Simulation summary

r²SCAN with half a core hole gives an O atom (neighbours Ga at 1.88 Å (which has 4 O), Ga at 1.91 Å (4 O), In at 2.29 Å (5 O); 2.28 Å from the defect) at an O vacancy (charge +2; the missing O was bonded to 2 In and 1 Ga; nearest metals In at 1.9 Å, In at 2.5 Å, Ga at 2.7 Å, Ga at 3.4 Å and In at 3.8 Å) in amorphous InGaZnO4 of low density (4.75 g/cm³) (1 eV broadening, energy scale calibrated to ZnO's measured peak) (remark: such values missed their lab check; a learned potential made the glass) an O K-edge absorption onset at a cross section of 0.25 Mb of 531.55 eV, an O K-edge XAS centroid (528–548 eV) of 538.35 eV, a location of the 1st of 2 maxima in the O K-edge absorption cross-section of 534.3 eV and a position of the 2nd of 2 oxygen K-edge absorption peaks of 537.7 eV.
r²SCAN with a full core hole gives an O atom (neighbours Ga at 1.83 Å (which has 5 O), In at 2.07 Å (5 O), In at 2.13 Å (6 O)) in amorphous 3:2:1 indium-gallium-zinc oxide (pristine, quenched model 7, 1 eV broadening, energies calibrated against the measured ZnO peak) (remark: such values missed their lab check; a learned potential made the glass) an O K-edge absorption onset at a cross section of 0.25 Mb of 531.67 eV, an O K-edge XAS centroid (528–548 eV) of 538.61 eV, a location of the 1st of 3 maxima in the O K-edge absorption cross-section of 534.4 eV, a position of the 2nd of 3 oxygen K-edge absorption peaks of 537.9 eV and an O K-edge absorption peak energy (3rd of 3 peaks) of 544.4 eV.
r²SCAN with half a core hole predicts that an O atom (neighbours Zn at 1.88 Å (which has 4 O), Zn at 1.94 Å (4 O), Zn at 2.02 Å (4 O), In at 2.15 Å (6 O)) in a-In-Zn-O (cation ratio In:Zn = 1:5) (pristine, quenched model 4, 1 eV broadening, energies calibrated against the measured ZnO peak) (remark: such values missed their lab check; a learned potential made the glass) has an O K-edge absorption onset at a cross section of 0.25 Mb of 532.12 eV, an O K-edge XAS centroid (528–548 eV) of 539.07 eV, a location of the 1st of 2 maxima in the O K-edge absorption cross-section of 535.0 eV and a position of the 2nd of 2 oxygen K-edge absorption peaks of 537.7 eV.